First-principles data

Within r2SCAN meta-GGA, the (100) surface plane of monoclinic Mg8Cd8OTe3Se12 (space group C2) is found to have a surface energy of 0.62 J/m².
Within r2SCAN meta-GGA, the (001) surface plane of orthorhombic Ca2TiO4 (space group Pbam) is found to have a surface energy of 1.05 J/m².
The (221) surface plane of tetragonal Hf3Sn2 (space group P4/mbm) was studied in r2SCAN meta-GGA, where its surface energy equals 1.40 J/m².
Within r2SCAN+rVV10, the (100) surface of BaMg2S3 (space group C2/m) is found to have a surface energy of 0.50 J/m².